DFT results

At the PBEsol level, an isolated sheet of AlAsSiS (remark: doubtful) shows an electron affinity χ of 4.01 eV.

According to mBEEF, the (101) surface plane of rutile-type calcium dichloride (thickness t = 13.9 Å) has an electron affinity χ of 2.02 eV.

At the optB88-vdW level, the (110) surface of K2LiGaAs2 (Cmce) (9.6 Å film) shows an electron affinity χ of 2.61 eV.

According to PBEsol, the (100) surface of perovskite YGaO3 (Pnma) (5.5 Å film) has an electron affinity χ of 3.09 eV.